{"compound": "low-density amorphous InGaZnO₄ (5.24 g/cm³)", "system": "Zn atom (neighbours O at 1.97, 2.00 and 2.04 Å; H at 1.63 Å; nearest metal Zn at 2.67 Å; 1.63 Å from the defect) at an O vacancy holding two H (charge +2; as one H on metal and a hydroxyl; the missing O was bonded to 2 In and 2 Zn; nearest metals Zn at 1.9 Å, Zn at 2.0 Å, In at 2.3 Å, In at 2.7 Å and Ga at 3.5 Å)", "method": "HSE06 on r²SCAN geometries", "remark": "such values missed their lab check; a learned potential made the glass; the sign means little, as η is near 1", "quadrupole coupling C_Q of ⁶⁷Zn [MHz]": -15.2, "field-gradient asymmetry η": 0.93}